{"compound": "AcCuP", "space_group": "P63/mmc", "method": "r2SCAN meta-GGA", "modulus of elasticity in shear [GPa]": 61, "Young's modulus [GPa]": 150}
{"compound": "Ti2CrB6", "space_group": "P6/mmm", "method": "r2SCAN meta-GGA", "modulus of elasticity in shear [GPa]": 244.3, "Young's modulus [GPa]": 553}